Simulation summary

r2SCAN meta-GGA run on D03 Cu3Al finished: absolute reflectance anisotropy between polarizations at 555 nm = 0 points
r2SCAN meta-GGA run on Lu5Zr2TiN8 (space group C2/m, no. 12) finished: absolute reflectance anisotropy between polarizations at 555 nm = 3 points